{"compound": "triclinic C11H13N5O5", "space_group": "No. 1", "method": "r²SCAN+rVV10", "electron effective mass at 2° from the a axis [m_0]": 2.0, "effective electron mass along a direction 10° from [010] [m_0]": 32}
{"compound": "orthorhombic LiMnHfS4", "space_group": "No. 74", "method": "r2SCAN meta-GGA", "electron effective mass along a [m_0]": 0.59, "electron effective mass me* along the c direction [m_0]": 0.95, "electron mass parallel to the b-axis [m_0]": 2.7}
{"compound": "monoclinic NaIrF6", "space_group": "No. 12", "method": "r2SCAN meta-GGA", "electron mass parallel to the b-axis [m_0]": 14}
{"compound": "FrBCl4", "space_group": "Pmn21", "method": "r²SCAN+rVV10", "electron effective mass along a [m_0]": 0.42, "electron effective mass me* along the c direction [m_0]": 0.46, "electron mass parallel to the b-axis [m_0]": 0.51}
{"compound": "monoclinic SrPb(OH)2Br2", "space_group": "No. 8", "method": "r2SCAN meta-GGA", "electron effective mass along a [m_0]": 0.38, "electron mass parallel to the b-axis [m_0]": 0.51, "effective mass of electrons along the ab-plane normal [m_0]": 20}
{"compound": "LiPm2OsO6", "space_group": "P21/c", "method": "r2SCAN meta-GGA", "me* at 21° from [101] [m_0]": 2.4, "electron mass parallel to the b-axis [m_0]": 4.2, "me* at 14° from [10−1] [m_0]": 5.6}
{"compound": "orthorhombic LiCuMgS2", "space_group": "No. 49", "method": "r2SCAN meta-GGA", "electron mass parallel to the b-axis [m_0]": 0.38, "electron effective mass me* along the c direction [m_0]": 0.46, "electron effective mass along a [m_0]": 0.46}
{"compound": "Ac3Ga2CrO9", "space_group": "P-3m1", "method": "r²SCAN+U", "electron eff. mass (ab plane) [m_0]": 0.98, "electron effective mass me* along the c direction [m_0]": 1.0}
{"compound": "tetragonal Ca4BiAsO", "space_group": "No. 107", "method": "r2SCAN meta-GGA", "electron eff. mass (ab plane) [m_0]": 0.22, "electron effective mass me* along the c direction [m_0]": 1.2}
{"compound": "monoclinic KCuHgS2", "space_group": "No. 13", "method": "r²SCAN+rVV10", "electron effective mass at 4° from the a axis [m_0]": 0.37, "effective mass of electrons at an angle of 4° to the normal of the ab plane [m_0]": 0.47, "electron mass parallel to the b-axis [m_0]": 1.1}
{"compound": "monoclinic MnGeCl4", "space_group": "No. 12", "method": "r²SCAN+U+rVV10", "electron mass parallel to the b-axis [m_0]": 0.45, "electron effective mass me* along the c direction [m_0]": 0.58, "me* (⊥ bc) [m_0]": 15}
{"compound": "BiInTa2O8", "space_group": "P-1", "method": "r2SCAN meta-GGA", "me* at 8° from [1−1−1] [m_0]": 1.2, "me* at 14° from [101] [m_0]": 3.3, "me* at 21° from [11−1] [m_0]": 3.6}